DFT results

W3ReO12 (Cm) by LDA (remark: doubtful: it includes the strain energy of another functional's geometry) -> formation energy -2.39 eV atom⁻¹
tetragonal Ni₂OCl₂ (I4₁/amd) by r²SCAN -> formation energy -0.84 eV atom⁻¹